interstitial H in amorphous Ga2O3 by r²SCAN + transition-state theory (remark: a learned potential made the glass; the activation energy is too high, to judge by measurements) => standard deviation over samples of the activation energy of the defect's diffusivity (charge +1, 100 to 400 °C) 0.20 eV
H at an interstitial site in a-SnO$_{2}$ by HISS + transition-state theory with r²SCAN prefactors (remark: a learned potential made the glass; the activation energy is too high, to judge by measurements on In-Ga-Zn oxides) => standard deviation over samples of the activation energy of the defect's diffusivity (charge +1, 100 to 400 °C) 0.25 eV